Simulation summary

transition-state theory on r2SCAN+rVV10 gives one NH3 molecule on freestanding O-doped porous monolayer h-BN (one N and the three adjacent atoms removed, O substituting for the 6 rim atoms) (remark: not checked against measurements; rough, by a factor of ten or more; no tunnelling) a log10 of the rate of crossing the barrier through the sheet in s⁻¹ (per opening, from the gas at 1 bar, 25 °C) of -13.1, a log10 of the prefactor for crossing the barrier through the sheet in s⁻¹ (per opening, from the gas at 1 bar, 25 °C) of 2.3, a log10 of the rate of crossing the barrier through the sheet in s⁻¹ (per opening, from the gas at 1 bar, 400 °C) of -3.3 and a log10 of the prefactor for crossing the barrier through the sheet in s⁻¹ (per opening, from the gas at 1 bar, 400 °C) of 3.6. transition-state theory on RPBE-D3(0) on r2SCAN+rVV10 geometries predicts that one Cl2 molecule on free-standing graphene with a six-atom hole (one ring) whose 6 rim atoms are replaced by N (remark: not checked against measurements; rough, by a factor of ten or more; no tunnelling) has a log10 of the rate of crossing the barrier through the sheet in s⁻¹ (per opening, from the gas at 1 bar, 25 °C) of -14.1 and a log10 of the rate of crossing the barrier through the sheet in s⁻¹ (per opening, from the gas at 1 bar, 400 °C) of -3.6. transition-state theory on r2SCAN+rVV10 gives one Ne atom on free-standing monolayer 1H-MoS2 with one Mo vacancy (remark: not checked against measurements; rough, by a factor of ten or more; no tunnelling) a log10 of the rate of crossing the barrier through the sheet in s⁻¹ (per opening, from the gas at 1 bar, 25 °C) of -34.3, a log10 of the prefactor for crossing the barrier through the sheet in s⁻¹ (per opening, from the gas at 1 bar, 25 °C) of 5.8, a log10 of the rate of crossing the barrier through the sheet in s⁻¹ (per opening, from the gas at 1 bar, 400 °C) of -11.7 and a log10 of the prefactor for crossing the barrier through the sheet in s⁻¹ (per opening, from the gas at 1 bar, 400 °C) of 6.0. transition-state theory on rev-vdW-DF2 on r2SCAN+rVV10 geometries predicts that one H atom on free-standing graphene with a single C vacancy (remark: not checked against measurements; only between two bound sites, not for getting free; leaving the opening costs more; rough, by a factor of ten or more; no tunnelling) has a log10 of the rate of crossing the barrier through the sheet in s⁻¹ (from where it lands, 25 °C) of 2.7 and a log10 of the rate of crossing the barrier through the sheet in s⁻¹ (from where it lands, 400 °C) of 8.6. transition-state theory on r2SCAN+rVV10 predicts that one Ne atom on free-standing pristine monolayer 1T-HfS2 (remark: not checked against measurements; bonds of the sheet break open; may not be converged; rough, by a factor of ten or more; no tunnelling) has a log10 of the rate of crossing the barrier through the sheet in s⁻¹ (per opening, from the gas at 1 bar, 25 °C) of -65.5, a log10 of the prefactor for crossing the barrier through the sheet in s⁻¹ (per opening, from the gas at 1 bar, 25 °C) of 5.9, a log10 of the rate of crossing the barrier through the sheet in s⁻¹ (per opening, from the gas at 1 bar, 400 °C) of -25.5 and a log10 of the prefactor for crossing the barrier through the sheet in s⁻¹ (per opening, from the gas at 1 bar, 400 °C) of 6.1. transition-state theory on r2SCAN+rVV10 gives one P atom on free-standing monolayer h-BN with a single B vacancy (remark: not checked against measurements; only between two bound sites, not for getting free; leaving the opening costs more; rough, by a factor of ten or more; no tunnelling) a log10 of the rate of crossing the barrier through the sheet in s⁻¹ (from where it lands, 25 °C) of -59.0, a log10 of the prefactor for crossing the barrier through the sheet in s⁻¹ (from where it lands, 25 °C) of 12.9, a log10 of the rate of crossing the barrier through the sheet in s⁻¹ (from where it lands, 400 °C) of -18.9 and a log10 of the prefactor for crossing the barrier through the sheet in s⁻¹ (from where it lands, 400 °C) of 12.9. transition-state theory on rev-vdW-DF2 on r2SCAN+rVV10 geometries predicts that one He atom on free-standing monolayer h-BN with a ten-atom hole (two fused rings) whose 8 rim atoms each carry one H (the relaxed defect's two sides differ, and one is called the upper) (remark: not checked against measurements; rough, by a factor of ten or more; no tunnelling) has a log10 of the rate of crossing the barrier through the sheet in s⁻¹ (per opening, from the gas at 1 bar, 25 °C) of 7.0 and a log10 of the rate of crossing the barrier through the sheet in s⁻¹ (per opening, from the gas at 1 bar, 400 °C) of 7.5. transition-state theory on r2SCAN+rVV10 gives a single Ne atom interacting with a perfect free-standing monolayer of 1H-MoSe2 (remark: not checked against measurements; rough, by a factor of ten or more; no tunnelling) a log10 of the rate of crossing the barrier through the sheet in s⁻¹ (per opening, from the gas at 1 bar, 25 °C) of -110.7, a log10 of the prefactor for crossing the barrier through the sheet in s⁻¹ (per opening, from the gas at 1 bar, 25 °C) of 5.5, a log10 of the rate of crossing the barrier through the sheet in s⁻¹ (per opening, from the gas at 1 bar, 400 °C) of -45.7 and a log10 of the prefactor for crossing the barrier through the sheet in s⁻¹ (per opening, from the gas at 1 bar, 400 °C) of 5.8.